DFT results

With HSE06, we obtain for a defect pair of a substitutional N impurity and a substitutional O impurity in diamond (carbon) (charge 0, spin 1/2, about Cs symmetry) a net spin magnetization summed over all C sites of 0.89 electrons, a net spin magnetization summed over all N sites of 0.01 electrons and a net spin magnetization summed over all O sites of 0.10 electrons.

With HSE06, we obtain for interstitial Mo in 4H-SiC in P63mc (4H polytype, charge +2, spin 1, about Cs symmetry) (remark: the ground state is unsure) a net spin magnetization summed over all C sites of 0.67 electrons, a net spin magnetization summed over all Mo sites of 1.09 electrons and a net spin magnetization summed over all Si sites of 0.24 electrons.